First-principles data

PdCoOS in #160, under biaxial strain of +2% in the (11$\bar{2}$0) plane, other dimensions fixed by PBE (remark: doubtful) => density of states within about 0.2 eV of the Fermi level 0.454 states/eV per atom
anatase TiO$_2$, under biaxial strain of -3% in the (110) plane, other dimensions fixed by PBEsol => mean distance to the nearest neighbour 1.893 Å, shortest distance from Ti to its first shell of neighbours 1.893 Å, longest distance from Ti to its first shell of neighbours 1.960 Å